Task: estimate the r2SCAN+rVV10 result for the reaction Ge-H* + ZrCl4 → Ge-ZrCl3* + HCl (ligand exchange on a hydrogen-ended surface) on Ge(100)-2×1 with both atoms of every dimer capped by a single H (periodic surface cell, 1.28 nm²) (remark: not checked against measurements).
Answer: activation barrier (from the adsorbed state) 1.41 eV, transition-state energy (relative to the separated reactants) 0.84 eV, reverse barrier (from the adsorbed products) 0.19 eV and overall barrier (largest rise from any state to a later one, desorption included) 1.65 eV

Q: What does DD-r2SCAN give for the V(Al)–C(N) center in wurtzite aluminum nitride (P63mc, No. 186) (total spin moment of 0 μB in the 0 charge state and 1 μB in the -1 charge state, with a metastable structure in the 0 charge state) (remark: one charge is never the lowest (negative U); the same atoms are lower as another defect; a lower electronic state was found)?
A: The mass-weighted displacement ΔQ between the charge states (0/-1) is 1.01 amu^½ Å and the largest displacement of an atom between the charge states (0/-1) is 0.08 Å.

Q: What does r2SCAN+rVV10 give for an isolated slab with 6 metal-atom layers built from bulk P42/nmc HfO2 in the (001) orientation (2 adsorbed NH3 per face per 25 Å² surface unit cell, indices based on a 3.6 × 3.6 × 5.2 Å unit cell) (remark: not checked against measurements; the bare film is only metastable; it may have no barrier to the lower form; sensitive to the arrangement of H; only metastable)?
A: The change in ionisation energy from the bare film (from the bulk band edge, mean of both faces) is -3.68 eV.

Task: estimate the transition-state theory on HSE06-D3(BJ)//r2SCAN+rVV10 with a ωB97M-V cluster correction result for the etch step (*Si)Si(OH)3 + HF(g) → *SiH + SiF(OH)3(g) (HF breaking the last Si-Si back bond; once the site has reacted with 2 H2O) on Si(110) surface with each topmost Si atom bonded to one H atom (supercell cross-section 1.25 nm²) (remark: r2SCAN+rVV10 missed its lab check on barriers).
Answer: log10 of the rate of crossing the barrier in s⁻¹ (from the gas at 1 Torr, per free site, 25 °C) -19.1, log10 of the rate of crossing the barrier in s⁻¹ (from the gas at 1 Torr, per free site, 250 °C) -9.8, log10 of the rate of crossing the barrier in s⁻¹ (from the gas at 1 Torr, per free site, 600 °C) -4.7, log10 of the rate constant of crossing the barrier in s⁻¹ (from the adsorbed state, 25 °C) -16.3, log10 of the rate constant of crossing the barrier in s⁻¹ (from the adsorbed state, 250 °C) -4.0 and log10 of the rate constant of crossing the barrier in s⁻¹ (from the adsorbed state, 600 °C) 2.5

Task: estimate the r2SCAN ΔSCF on r2SCAN+rVV10 geometries result for a C atom (in a molecule with no bond to the surface; bonded to 2 H, O and C; one of 3 alike) of intact adsorbed Sb(OEt)3 on α-cristobalite SiO2(101) with 4.9 single silanols per nm² (coverage 0.61 per nm²) (remark: not checked against measurements).
Answer: initial-state part of the C 1s shift (relative to C bonded to 2 H, O and C in gaseous Sb(OEt)3) 0.60 eV

Q: What does r2SCAN meta-GGA give for V_Ge near the interface of HfO2/SiO2 on Si0.75Ge0.25(001) strained to Si (4.5 Å into the Si0.75Ge0.25 from interface 4, the lower (001) face of Si0.75Ge0.25 against SiO2, at a site bonded to 1 Ge + 3 Si, Fermi level at the VBM of Si0.75Ge0.25, against Ge) (remark: one site in one model; a nearby site is lower; a lower state of another sort isn't counted; not checked against measurements)?
A: The formation energy (charge 0) is 3.55 eV.

Q: What does r2SCAN meta-GGA give for cubic scandium trialuminide (Pm-3m, No. 221) (L1₂, equal biaxial tensile strain within (110), zero stress normal to the plane) (remark: not checked against measurements; approximate; only a few wavevectors were tested)?
A: The true stress at the first instability (by a soft phonon) is 14.6 GPa and the engineering biaxial strain at the first instability is 12.4 %.

Task: estimate the HSE06//r2SCAN+rVV10 result for the removal of one surface atom as MgF2(g) on fluorinated MgO(111) with a bridging-F density of 13.1 nm⁻² and a HF coverage of 4.4 nm⁻² (0.92 nm^2 surface supercell) (remark: not checked against measurements; a rebuilt layer, which a real surface needn't reach; an upper bound).
Answer: removal energy (at the easiest site found, with any ligands taken from the surface) 4.63 eV